- Sn$_{8}$BePd$_{7}$Hf$_{8}$ (F-43m), element: Sn: r2SCAN, harmonic square root of the one-axis MSD of tin atoms at 298 K calculated with the r²SCAN functional 0.072 angstrom
- Sn$_{2}$ScLi (P4/mmm), element: Sn: r2SCAN, harmonic square root of the one-axis MSD of tin atoms at 298 K calculated with the r²SCAN functional 0.098 angstrom
- Sn$_{17}$Pd$_{17}$Hf$_{16}$Li$_{4}$ (I-4), element: Sn: r2SCAN, harmonic square root of the one-axis MSD of tin atoms at 298 K calculated with the r²SCAN functional 0.07 angstrom